Calculated properties

According to r2SCAN+rVV10, the band of the antisymmetric Si-O stretch of O bonded to two Si (one mode per cell) at the reacting site before the step Si-O-H* + HfCl4 → Si-O-HfCl3* + HCl (earlier: SiCl4 binds at O-H and loses Cl as HCl, then H2O replaces the grafted group's Cl with OH, releasing HCl (three times)) on hydroxylated α-cristobalite SiO2(101) (single silanols, 4.9 OH/nm²) (1.6 nm² surface cell) (remark: not checked against measurements) has an out-of-plane IR intensity per cell of 320 km/mol.
According to PBEsol, the band of the O-H stretch of OH bonded to Ga and Si (one mode per cell) at the reacting site after the step O-SiH2(NHtBu)* + H2O → O-SiH2(OH)* + tBuNH2 (earlier: SiH2(NHtBu)2 binds at O-H and loses NHtBu as tBuNH2) on a-InGaZnO4 terminated by OH at an areal density of 6.9 nm⁻² (1.2 nm² surface cell) (remark: not checked against measurements; one small patch, and a learned potential made the glass; the product may have lower forms; rough, from few k-points) has an IR band intensity per simulation cell (sum over both field directions parallel to the surface) of 83 km/mol.
At the PBEsol level, the band of the Si-N stretch of NH2 bonded to Hf and Si (mixed with the motion of the slab's own bonds; symmetric Si-N stretch of N bonded to Hf and two Si; 5 modes per cell) at the reacting site after the step N-HfCl2(NH2)* + NH3 → N-HfCl(NH2)2* + HCl (earlier: HfCl4 binds at N-H and loses Cl as HCl, then NH3 replaces the grafted group's Cl with NH2, releasing HCl) on (0001) surface of β-Si3N4 bearing 6.0 NH2 and 6.0 NH per square nanometer (1.5 nm² surface cell) (remark: not checked against measurements; the product may have lower forms; less sure, as it couples to atoms that were held) shows an out-of-plane IR intensity per cell of 160 km/mol.
At the r2SCAN+rVV10 level, the band of the antisymmetric C-H stretch of CH3 bonded to N (the higher in wavenumber of 2 such; 10 modes per cell) at the reacting site after the step Hf(NMe2)4 → Hf(NMe2)3* + NMe2* on bare Al(111) (1.1 nm² cell) (remark: not checked against measurements; the product may have lower forms) shows an out-of-plane IR intensity per cell of 46 km/mol.
At the rev-vdW-DF2 level, the band of the antisymmetric deformation of SiH3 bonded to Ge (2 modes per cell) at the reacting site after the step SiH4(g) → SiH3* + H* (at neighbouring atoms of two dimers in one row (bare Si and bare Ge)) on clean 2×1-reconstructed Si(001) surface (2.4 nm² surface cell) (remark: not checked against measurements; the product may have lower forms) shows an out-of-plane IR intensity per cell of 1.6 km/mol.
According to r2SCAN+rVV10, the band of the antisymmetric deformation of CH3 bonded to N (mixed with the umbrella of CH3 bonded to N; 12 modes per cell) at the reacting site after the step Si-H* + Hf(NMe2)4 → Si-Hf(NMe2)3* + HNMe2 on (0001) face of 4H-SiC with each surface silicon capped by a single hydrogen atom (1.0 nm² surface cell) (remark: not checked against measurements; the product may have lower forms) has an out-of-plane IR intensity per cell of 20 km/mol.
According to r2SCAN+rVV10, the band of the antisymmetric N-H stretch of NH2 bonded to two Ru (one mode per cell) at the reacting site before the step NH2* → NH* + H* (earlier: NH2 is adsorbed alone) on pristine Ru(0001) (1.0 nm² surface cell) (remark: not checked against measurements) has an out-of-plane IR intensity per cell of 0.1 km/mol.
At the rev-vdW-DF2 level, the band of the symmetric stretch of H bonded to Mo and Si (mixed with the antisymmetric stretch of H bonded to Mo and Si; 2 modes per cell) at the reacting site before the step Cl* + SiH3* → SiH3Cl (earlier: SiH3Cl dissociates at its bond to Cl) on pristine Mo(110) (1.1 nm² surface cell) (remark: not checked against measurements) shows an out-of-plane IR intensity per cell of 20 km/mol.
At the rev-vdW-DF2 level, the band of the symmetric C-H stretch of CH3 bonded to Pt (3 modes per cell) at the reacting site after the step Pt(MeCp)Me3 → C9H15Pt* + H* (Pt(MeCp)Me3 dissociates at a C-H bond of the ring's methyl) on Ir(111) covered by a quarter monolayer of fcc-hollow O in a (2×2) structure (1.0 nm² surface cell) (remark: not checked against measurements; the product may have lower forms) shows an out-of-plane IR intensity per cell of 22 km/mol.
At the PBEsol level, the band of the bend of OH bonded to two Hf (the 3rd highest in wavenumber of 4 such; one mode per cell) at the reacting site after the step O-H* + Si(nPr)Cl3 → O-Si(nPr)Cl2* + HCl on HfO2(-111) (monoclinic, hydroxylated, terminal OH 2.3/nm², bridging OH 2.3/nm²) (1.3 nm² surface cell) (remark: not checked against measurements; the product may have lower forms; rough, from few k-points) shows an IR band intensity per simulation cell (sum over both field directions parallel to the surface) of 210 km/mol.
At the PBEsol level, the band of the rock of CH3 bonded to C (mixed with the bend of OH bonded to two Al; 5 modes per cell) at the reacting site after the step Ru(dmbd)(CO)3 → Ru(dmbd)(CO)2* + CO (dmbd = 2,3-dimethylbutadiene) on hydroxyl-terminated α-Al2O3(0001) (15.3 μ-OH/nm²) (1.4 nm² surface cell) (remark: not checked against measurements; the product may have lower forms) shows an out-of-plane IR intensity per cell of 21 km/mol.
At the r2SCAN+rVV10 level, the band of the W-Cl stretch of Cl bonded to Rh and W (mixed with the Rh-Cl stretch of Cl bonded to Rh and W; one mode per cell) at the reacting site after the step WCl5 → WCl4* + Cl* on bare Rh(111) (1.0 nm² cell) (remark: not checked against measurements; the product may have lower forms) shows an out-of-plane IR intensity per cell of 0.9 km/mol.
According to PBEsol, the band of the symmetric Mo-O stretch of O bonded to La and Mo (one mode per cell) at the reacting site after the step MoO2Cl2 → MoO2Cl* + Cl* on clean h-La2O3(0001) surface (1.2 nm² surface cell) (remark: not checked against measurements; the product may have lower forms) has an out-of-plane IR intensity per cell of 61 km/mol.
According to PBEsol, the band of the Ge-O stretch of O bonded to Ge and Mo (one mode per cell) at the reacting site after the step MoO2Cl2 → MoO2Cl* + Cl* on clean germanium (100) surface with p(2×2) dimer buckling (1.3 nm² surface cell) (remark: not checked against measurements; the product may have lower forms; rough, from few k-points) has an IR band intensity per simulation cell (sum over both field directions parallel to the surface) of 310 km/mol.
According to PBEsol, the band of the wag of SH2 bonded to Zn (mixed with the rock of SH2 bonded to Zn; the higher in wavenumber of 2 such; one mode per cell) at the reacting site before the step S-H* + SiMe3(NMe2) → S-SiMe3* + HNMe2 on one-third dissociated H2S monolayer on zinc-blende ZnS(110) (one molecule per surface Zn, fragments SH and H) (1.2 nm² surface cell) (remark: not checked against measurements) has an out-of-plane IR intensity per cell of 0.0 km/mol.
At the PBEsol level, the band of the bend of SiH bonded to two Ge and Si (mixed with the bend of SiH bonded to three Ge; 5 modes per cell) on H-terminated Si0.5Ge0.5(100)-(2×1) (one H per dimer atom) (1.2 nm² surface cell) (remark: not checked against measurements; one random arrangement of the alloy) shows an out-of-plane IR intensity per cell of 0.3 km/mol.